Within rev-vdW-DF2, the reaction SiHF2* → SiF2* + H* on Si-terminated C49-TiSi2(021) (axes a < c < b) (remark: not checked against measurements) is found to have a reaction energy E_rxn, non-interacting separate adsorbates of -0.23 eV. Within r2SCAN, a Ga atom (bonded to 4 O at 1.86 to 1.90 Å) in amorphous InGaO_x (In/Ga = 1/1) (non-defective cell, melt-quench realization 2) (remark: such values missed their lab check; a learned potential made the glass) is found to have a C_Q (e²qQ/h) of ⁷¹Ga of -10.1 MHz and an EFG asymmetry parameter η of 0.66.